Calculated properties

1. Cl adatom on clean Ru(0001), adsorbate density 0.99 nm^-2: RPBE shortest Cl(adsorbate)-Ru(surface) bond length 2.51 angstrom